Compound  System  Functional  Remark  ⁹¹Zr principal hyperfine coupling constant of smallest magnitude [MHz]  A(⁹¹Zr) principal value (middle in magnitude) [MHz]  Zirconium-91 principal hyperfine coupling (largest in magnitude) [MHz]
baddeleyite (O₂Zr)  pair made of a hydrogen interstitial defect and chlorine at the oxygen position, charge -1, spin 1/2, on the O site with 3 Zr at a mean 2.09 Å, about C1 symmetry, nucleus: Zr with 6 O at 2.04 to 2.38 Å, 1 H at 2.11 Å and 1 Cl at 2.73 Å, 3.56 Å from the atom with the most spin  HSE06  hardly checked against measurements for such a metal; much of the isotropic part may be the PAW potential's error; the isotropic part is numerically unsure by about 3 MHz; the orbital term is left out, and may be large; the isotropic part lacks core polarization  3.30  4.45  5.69